Simulation summary

Q: What does r²SCAN+rVV10 give for the P4/mmm FePd(101)/P$\bar{3}$m1 MgAl$_{2}$C$_{2}$(0001) interface (remark: this method failed a lab check: work of separation)?
A: The work of separation is 2.07 J m-2.

Task: estimate the r²SCAN+rVV10 result for the Fm$\bar{3}$m PtIn$_{2}$(111)/P6$_{3}$mc Ru$_{7}$B$_{3}$(10$\bar{1}$0) interface.
Answer: work of separation 2.99 J m-2, minimum interfacial distance 2.71 Å and contact potential difference -0.603 eV

Q: What does r²SCAN+rVV10 give for the I$\bar{4}$2d CuGaTe$_{2}$(110)/P$\bar{3}$m1 SrMg$_{2}$N$_{2}$(10$\bar{1}$1) interface?
A: The work of separation is 0.735 J m-2, the minimum interfacial distance is 1.88 Å and the interface dipole Δ is 2.18 eV.

Task: estimate the r²SCAN+rVV10 with HSE06 band edges result for P6$_{3}$/mmc WSe$_{2}$(0001) with a Fddd Ag$_{2}$SO$_{4}$(001) overlayer.
Answer: valence band step from WSe$_{2}$ to Ag$_{2}$SO$_{4}$ -1.38 eV and conduction band step from WSe$_{2}$ to Ag$_{2}$SO$_{4}$ 0.365 eV

Task: estimate the r²SCAN+rVV10 with HSE06 band edges result for a bilayer with LaOCl on top of PtO$_{2}$ (remark: this method failed a lab check: barrier for holes).
Answer: valence band step from LaOCl to PtO$_{2}$ -0.181 eV

Task: estimate the r²SCAN+rVV10 result for the P$\bar{4}$m2 AlGaAs$_{2}$(100) [zincblende (110)]/Fm$\bar{3}$m Mg$_{2}$Ge(111) interface.
Answer: work of separation 0.756 J m-2, minimum interfacial distance 2.51 Å and interface dipole Δ 1.55 eV

Task: estimate the r²SCAN result for chalcopyrite AgGaTe$_{2}$.
Answer: mass density 5.85 g/cm³, energy relative to competing phases -40 meV/atom and cohesive energy per atom 2.90 eV/atom
In the lab, it shows a density of 6.05 g/cm³ (chalcopyrite, X-ray) and a cohesive energy of 2.81 eV per atom (mass spectrometry).

Task: estimate the r²SCAN+rVV10 result for the P$\bar{6}$m2 MoP(10$\bar{1}$0)/Fm$\bar{3}$m SrO(100) interface.
Answer: minimum interfacial distance 3.06 Å and interface dipole Δ 1.67 eV

Q: What does r²SCAN+rVV10 give for the P$\bar{3}$m1 TiTe$_{2}$(0001)/Pnma Ni$_{2}$Si(001) interface?
A: The work of separation is 1.12 J m-2, the minimum interfacial distance is 2.44 Å and the contact potential difference is 0.205 eV.

Task: estimate the r²SCAN+rVV10 with HSE06 band edges result for Fm$\bar{3}$m Ca(111) deposited on P$\bar{3}$m1 La$_{2}$O$_{2}$S(0001), lattice match 2 (remark: this method failed a lab check: a barrier's change between two metals on one substrate).
Answer: n-type Schottky barrier height 0.355 eV and p-type Schottky barrier height 3.73 eV

Task: estimate the r²SCAN result for a film of AlIr on amorphous Al$_{2}$O$_{3}$ (remark: a learned potential made the glass; this method failed a lab check: effective work function on HfO₂).
Answer: effective gate work function φ$_{m}$,eff 4.17 eV

Task: estimate the r²SCAN+rVV10 result for P2/c InNbO4(010) on Pnma BaCl2(001).
Answer: work of separation 0.617 J m-2, minimum interfacial distance 2.55 Å and interface dipole Δ 0.389 eV

Q: What does r²SCAN give for a film of NbTa on amorphous Al$_{2}$O$_{3}$ (remark: a learned potential made the glass)?
A: The work function of the separated electrode is 3.79 eV and the unrelaxed work of adhesion is 3.00 J m-2.

Q: What does r²SCAN+rVV10 give for the P6$_{3}$/mmc Pm(0001)/Pnnm CaBr$_{2}$(110) interface (remark: this method failed a lab check: work of separation)?
A: The work of separation is 0.684 J m-2.

Task: estimate the r²SCAN+rVV10 result for Fm-3m PtIn2(110) on Cc Cu2SiS3(010) (remark: this method failed a lab check: work of separation).
Answer: work of separation 0.945 J m-2

Q: What does r²SCAN+rVV10 with HSE06 band edges give for Im-3m Mo(111) on I4/mmm Dy2O2Te(103) (remark: this method failed a lab check: a barrier's change between two metals on one substrate; 4f levels left out)?
A: The n-type Schottky barrier height is 0.282 eV and the p-type Schottky barrier height is 1.39 eV.